Computed values

Compound	Case	Theory	Remark	Result
free pair of neutral sodium and manganese atoms	lowest electronic state found, unrestricted calculation	scalar-relativistic LDA	unlike r2SCAN's	net unpaired electron count at an internuclear distance of 0.3 Å 0.00; net unpaired electron count at an internuclear distance of 1.2 Å 2; net unpaired electron count at an internuclear distance of 1.3 Å 2; net unpaired electron count at an internuclear distance of 2.6 Å 4
β-Si3N4(0001) functionalized with NH2 at 6.0/nm² and NH at 6.0/nm²	band of the skeletal bend at C bonded to three C and Hf (mixed with the skeletal bend at CH bonded to two C and Hf; the lower in wavenumber of 2 such; 4 modes per cell) at the reacting site after the step N-H* + Hf(MeCp)2Me(OMe) → N-Hf(MeCp)2(OMe)* + CH4, cell covering 1.5 square nanometres	DFT-PBEsol	not checked against measurements; the product may have lower forms; less sure, as it couples to atoms that were held; rough, from few k-points	infrared intensity per cell, sum of the two in-plane polarizations 22 km/mol
gas-phase protolysis NiCp2 + HI → NiCpI + CpH	-	ωB97M-V//ωB97X-D3(BJ)	this method missed its lab check on activation energies	Δ‡H at 298 K (triplet PES, referenced to separated reactants) 70.9 kJ/mol
six-coordinated surface site of ScF3(100)	reaction Sc(CH3)* + 2 F* → Sc vacancy + ScF2(CH3)(g) at a top Sc atom (originally bonded to 6 F), simulation cell with a 1.62 nm² cross-section parallel to the surface	RPBE//r2SCAN+rVV10	not checked against measurements; includes a rearrangement of the surface; the vacancy's form may be peculiar to r2SCAN+rVV10	etch product desorption energy 4.15 eV